DFT results

We ran LAK on r²SCAN geometries on a Ga atom (neighbours O at 1.89, 1.91, 1.99 and 2.06 Å; H at 1.58 Å; nearest metal In at 2.99 Å; 1.58 Å from the defect) at an O vacancy holding one H (charge -1; as H on metal; the missing O was bonded to 2 Ga; nearest metals Ga at 1.9 Å, Ga at 2.3 Å, Zn at 2.6 Å, Ga at 2.9 Å and Zn at 3.0 Å) in amorphous 1:4:1 indium-gallium-zinc oxide (remark: such values missed their lab check; a learned potential made the glass; metals trap two of the electrons, and in HSE06 such forms are almost never as stable as charge +1) and found that its ⁷¹Ga quadrupolar coupling constant C_Q is -20.2 MHz and its η (EFG) is 0.10.